formula  space group  case  method  remark  ZPL energy for electron capture by the +2 charge state [eV]  reorganisation energy λ for electron capture by a centre of charge +2 [eV]
Sr3SnAs4  Pnma  Sn vacancy  r2SCAN+rVV10 with HSE06 band edges  further charges may be stable  0.77  0.52